Computed values

r2SCAN gives Zn-site Rh (RhZn) in zinc blende ZnS a d_min(Rh–S), q = -1 of 2.37 angstrom and a Rh off-site displacement, q = -1 of 0.28 angstrom.